Q: What does r²SCAN give for rhombohedral In2Ga3As2Sb3 [R3m, No. 160] (+0.8% equibiaxial strain in (0001))?
A: The length of lattice vector a is 4.366 angstrom, the lattice parameter c is 53.00 angstrom, the density is 5.432 g/cm3, the avg. NN distance rNN is 2.618 angstrom, the shortest bond length from In to its first coordination sphere is 2.654 angstrom and the longest In bond length in the first coordination shell is 2.822 angstrom.

Task: estimate the HSE06+D3(BJ) result for monoclinic C10Br8N2 [P21/c, No. 14] (at 3 GPa).
Answer: effective mass of electrons 1.62 m₀

Q: What does PET-OMat-S (machine-learned potential) give for In2Al6AsPSb6 [Cm] (-4.5% biaxial strain in the (001) plane)?
A: The strain energy is 41.76 meV per atom and the average in-plane stress (σxx + σyy)/2 (tensile > 0) is -5.125 GPa.

Q: What does PET-MAD-S 1.6+D3(BJ) (machine-learned potential) give for orthorhombic PN2F5 [Immm, No. 71] (remark: without LO-TO splitting)?
A: The top zone-centre optical mode is 2427 cm^-1.

Q: What does r2SCAN+SOC give for NaBaCdSb [P4/nmm]?
A: The DOS near EF (about ±0.4 eV) is 0.455 states/eV per atom.

Task: estimate the r²SCAN result for monoclinic La4Cd4SiGe3 [C2, No. 5].
Answer: volume 25.7 Å^3/atom

Task: estimate the MS0 result for trigonal SnCd3STe3 [P3m1, No. 156] (+1.6% biaxial (11-20) strain at constant perpendicular cell length).
Answer: calculated Eg 0.00 eV

Q: What does PBEsol+DMFT give for trigonal SrRhPdO6 [P312, No. 149]?
A: The maximum long-time d-shell magnetic moment in the paramagnetic phase is 1.851 μ_B and the maximum equal-time d-shell moment is 2.285 μ_B.

Q: What does vdW-DF2 give for monoclinic Y2ScAlO6 [C2/m, No. 12]?
A: The hole effective mass (harmonic mean over directions) is 1.177 m₀.

Task: estimate the r²SCAN result for trigonal BeZn2Se2Te [P3m1, No. 156] (+1.5% equibiaxial strain in (10-10)).
Answer: hole effective mass (harmonic mean over directions) 0.332 m₀, strain energy 3.749 meV per atom and average in-plane stress (σxx + σyy)/2 (tensile > 0) 1.790 GPa

Q: What does PET-OMAD-S (machine-learned potential) give for tetragonal Sc2RuAu [P42/mmc, No. 131]?
A: The volume is 17.2 Å^3/atom.

Q: What does GGA-PBEsol give for cubic TiTa3 [Fm-3m, No. 225]?
A: The volume is 17.3 Å^3/atom.

Q: What does vdW-DF-C09 give for wolframite-type ScTaO4 [P2/c] (-2.4% uniaxial strain along [010]) (remark: doubtful)?
A: The effective mass of electrons is 2.03 m₀.

Q: What does rev-vdW-DF2 give for tetragonal Ti2Cu2WRu3 [P4mm, No. 99] (in the Ta2Ti2WRu3 lattice)?
A: The calculated Eg is 0.00 eV.

Q: What does PET-OMAD-S (machine-learned potential) give for Ag7Zn3 [C2/m] (-1% biaxial strain in the (001) plane)?
A: The volume is 15.7 Å^3/atom.

Task: estimate the HSE result for tetragonal Ga2Al4P3Sb3 [P-4m2, No. 115] (P-4m2-ordered, unlike-pair fraction 22%).
Answer: calculated lowest direct bandgap 1.104 eV

Q: What does r²SCAN give for tetragonal NiNb2O6 [P-421m, No. 113] (remark: doubtful)?
A: The hole effective mass (harmonic mean over directions) is 5.653 m₀.

Q: What does WC give for monoclinic Ti3Se5 [C2/c, No. 15]?
A: The ΔEf is -1.18 eV atom⁻¹.

Task: estimate the LDA result for Cu4MnSi2S7 [C2].
Answer: max. atomic spin moment ms 4.025 μ_B

Q: What does HSE06+BSE give for monoclinic Cs2SnF2Br4 [C2/m, No. 12]?
A: The binding energy of the lowest Q = 0 exciton is 1.684 eV and the spectral position of the lowest-energy bright exciton is 2.607 eV.

Task: estimate the HSEsol result for hexagonal Mo4AlGeC2 [P-6m2, No. 187] (+2.4% biaxial (10-10) strain at constant perpendicular cell length).
Answer: DOS near EF (about ±0.2 eV) 0.457 states/eV per atom, strain energy 24.44 meV per atom and average in-plane stress (σxx + σyy)/2 (tensile > 0) 11.86 GPa

Task: estimate the AM05 result for cubic NbMn2Ga [Fm-3m, No. 225] (opposite spins on successive (111) layers) (remark: doubtful: it includes the strain energy of another functional's geometry).
Answer: ΔE vs. FM start 98.32 meV per Mn atom

Task: estimate the SG4 result for rhombohedral HgCdSTe [R3m, No. 160] (-1% equibiaxial strain in (0001)) (remark: without LO-TO splitting).
Answer: top zone-centre optical mode 259 cm^-1

Task: estimate the GGA-PBEsol result for orthorhombic Cs2RbMg12As9 [Cmmm, No. 65].
Answer: length of lattice vector a 6.294 angstrom, unit-cell parameter b 18.88 angstrom, lattice parameter c 10.58 angstrom, density 3.478 g/cm3 and avg. NN distance rNN 2.790 angstrom